Simulation summary

## MnTiS4 [C2/m]
r²SCAN+rVV10 results
mean atomic volume: 18.7 Å^3/atom

## Y₂Rh₂In [C2/c]
r2SCAN meta-GGA results
principal component of the electric field gradient at the yttrium site: 4.99 ×10²¹ V/m²
asymmetry parameter of the electric field gradient at Y: 0.86
principal component of the electric field gradient at the rhodium site: 9.36 ×10²¹ V/m²
asymmetry parameter of the electric field gradient at Rh: 0.89
principal component of the electric field gradient at the indium site: -11.8 ×10²¹ V/m²
asymmetry parameter of the electric field gradient at In: 0.02